Calculated properties

When MoCu (space group Pmmn) is calculated with DFT (LDA), the D(E) averaged from about 0.2 eV below to about 0.2 eV above E_F is 0.638 states/eV per atom and the ⟨v_F⟩ is 4.060 10⁵ m/s.